DFT results

According to DFT (r2SCAN), Co6Pt2SiGe3 (P3m1) has a density of states N(E) averaged over approximately EF ± 0.4 eV of 0.722 states/eV per atom, a spin polarisation in the vicinity of the Fermi level of -36.86 % and a largest atomic spin magnetic moment of 1.334 μ_B.
At the DFT (PBEsol) level, Mn2Ti3GaS8 (R-3m) (at the lattice parameters of Mn2Cr3GaS8) shows a density of states N(E) averaged over approximately EF ± 0.4 eV of 0.561 states/eV per atom, a spin polarisation in the vicinity of the Fermi level of -34.26 %, a Hill shear modulus of 27.86 GPa, a Young's modulus (Voigt–Reuss–Hill average) of 75.80 GPa, a C11 of 127.2 GPa and a C12 of 65.56 GPa.
According to rVV10, TaPt3Se8 (C2/m) (at p = 2 GPa) has a density of states N(E) averaged over approximately EF ± 0.4 eV of 0.360 states/eV per atom.
According to DFT (r2SCAN), ordered LaZnIn0.25Ga0.75 (Pm) has a density of states N(E) averaged over approximately EF ± 0.4 eV of 0.509 states/eV per atom.